At the rev-vdW-DF2 level, CH3CH2CH2CH3 adsorbed on the Ir(111) surface (remark: this method missed its lab check on binding energies) shows a harmonic free energy of adsorption at 10 Pa (200 °C) of 0.59 eV, a harmonic free energy of adsorption at 10 Pa (300 °C) of 0.82 eV and a harmonic free energy of adsorption at 10 Pa (400 °C) of 1.05 eV. At the RPBE//rev-vdW-DF2 level, CH2CO adsorbed on Mo(110) (remark: the same calculation in rev-vdW-DF2 missed its lab check on binding energies) shows a harmonic free energy of adsorption at 10 Pa (200 °C) of -0.49 eV, a harmonic free energy of adsorption at 10 Pa (300 °C) of -0.22 eV and a harmonic free energy of adsorption at 10 Pa (400 °C) of 0.06 eV. According to RPBE//rev-vdW-DF2, the SiBr3I adsorbate on a Mo/Si-terminated (110) slab of tetragonal MoSi2 (remark: the same calculation in rev-vdW-DF2 missed its lab check on binding energies) has a harmonic free energy of adsorption at 10 Pa (200 °C) of 0.18 eV, a harmonic free energy of adsorption at 10 Pa (300 °C) of 0.45 eV and a harmonic free energy of adsorption at 10 Pa (400 °C) of 0.71 eV.